silver mercury indium sulfide (AgHg2InS4) [No. 121] by r2SCAN meta-GGA → formation energy -0.41 eV atom⁻¹
BaPbCl4 [P4/mmm] by DFT (PBEsol) → elastic modulus C13 24.77 GPa, elastic modulus C33 65.73 GPa, elastic modulus C44 8.08 GPa, ν_H 0.354, polycrystalline longitudinal sound velocity 3.455 km s⁻¹, transverse wave speed c_T in a polycrystalline solid 1.642 km s⁻¹